Simulation summary

crystal; space group; case; functional; remark; result; experiment
Li2ZrN2; P-3m1; -; DFT (r2SCAN); -; "mean linear thermal expansion coefficient at room temperature within the full quasi-harmonic approximation (r2SCAN) 12.9 ppm/°C; magnitude of negative relative to positive mode contributions to the thermal expansion coefficient at room temperature (r2SCAN) 0.0 %"; -
BaBr₂; P4/n, tetragonal; temperature: 300; Boltzmann equation in PET-MAD, on a structure that the potential relaxed and DFT didn't; -; "κC/(κP + κC) at room temperature (phonon BTE, ML potential) 46 %; 4ph share of the total scattering rate of heat-carrying phonons at room temperature (phonon BTE with an ML potential) 11 %; mean free path above which phonons carry half of the heat at room temperature (Boltzmann transport, machine-learned potential) 8.3 nm"; -
HfP2S6; Fdd2; -; r²SCAN+rVV10; -; E_f -0.78 eV/atom; -
Lu2Se2ClF; Cmcm; -; rev-vdW-DF2; -; mass density 6.48 g/cm3; -
TiNb₂Cd; P4mm, tetragonal; -; r²SCAN+rVV10; -; cell volume per atom 18.1 A^3/atom; -
Hg(IO3)2; P21/c; -; r²SCAN+rVV10; without LO-TO splitting; highest Γ-point phonon frequency 786 cm-1; -
erlichmanite (OsS₂); -; -; hybrid DFT (HSE06); -; "computed lowest direct bandgap 1.48 eV; mass density 9.60 g/cm3"; density = 9.47 g/cm³ (cubic)
Sc₅Zr₃In₄N₄; P3m1, trigonal; -; DFT (PBEsol); -; "transport spin polarisation Pt (negative for minority spin) 0.0 %; intermediate plasma frequency ωp normalized to the smallest ωp 7.7"; -